Compound  Symmetry  Case  Theory  Remark  Result
intermetallic Hf3Co2Cu  P4/mmm, no. 123  -  DFT-PBEsol  -  C33 240.5 GPa; C44 52.08 GPa; ν (Hill average) 0.359; polycrystalline P-wave velocity 4.280 km s⁻¹; polycrystalline transverse sound velocity 2.009 km s⁻¹; elastic Debye temperature θD 270.3 K
iron nickel sulfide (FeNi3S4)  P-43m, no. 215  -  DFT-PBEsol  -  C44 23.67 GPa; largest single-site spin moment (m_max) 0.633 μ_B; ν (Hill average) 0.278; polycrystalline P-wave velocity 4.473 km s⁻¹; polycrystalline transverse sound velocity 2.482 km s⁻¹; elastic Debye temperature θD 326.7 K
intermetallic LuRuSn  P4/nmm, no. 129  -  DFT-r2SCAN  -  electrical resistivity at 300 K 32.6 μΩ cm
intermetallic Sr2AgAuBi2  Cm, no. 8  -  r²SCAN+D4  doubtful: it includes the strain energy of another functional's geometry  SrAuBi–SrAgBi mixing energy (P63mc endmembers as reference) 2.970 meV per atom
intermetallic Ta3W2  R-3m, no. 166  -  DFT-r2SCAN  -  atomic volume 17.1 Å^3/atom
intermetallic Mg3ZrPd4  P4/mmm, no. 123  -  DFT-r2SCAN  -  atomic volume 16.4 Å^3/atom
hexagonal close-packed Ti  -  -  SCAN  -  mean density of states in a window of roughly ±0.2 eV centred on EF 0.955 states/eV per atom; mean magnitude of the group velocity on the Fermi surface 3.087 10⁵ m/s
Ca4Au4As3P  Cm, no. 8  -  DFT-PBEsol  -  atomic volume 21.4 Å^3/atom
rubidium potassium gold arsenide (RbKAuAs)  Ama2, no. 40  -  optB88-vdW  -  atomic volume 31.1 Å^3/atom
strontium yttrium scandium oxide (Sr2Y3ScO8)  Pmn2_1, no. 31  -  AM05  -  computed bandgap energy 3.58 eV
lithium thallium bromide (Li3Tl2Br5)  C2/m, no. 12  biaxial ε∥ = -0.5%, (001) plane  DFT-r2SCAN  -  atomic volume 27.7 Å^3/atom
CsAuPbTe2  Cmme  -  vdW-DF3-opt2  -  atomic volume 38.7 Å^3/atom
intermetallic LaPtCu4  P-6m2, no. 187  -  PET-OMAD-S (machine-learned potential)  -  bulk modulus K 117 GPa
yttrium indium gallium nitride (YIn2Ga2N5)  Imm2, no. 44  -  DFT-HSE06  -  atomic volume 14.2 Å^3/atom
intermetallic MoAu  Pmmn, no. 59  fixed TaAu cell  PBEsol+DMFT  -  computed bandgap energy 0.00 eV
zirconium titanium vanadium oxide (ZrTiVO)  Immm, no. 71  -  DFT-r2SCAN  -  polycrystalline P-wave velocity 6.601 km s⁻¹; polycrystalline transverse sound velocity 3.447 km s⁻¹; elastic Debye temperature θD 476.6 K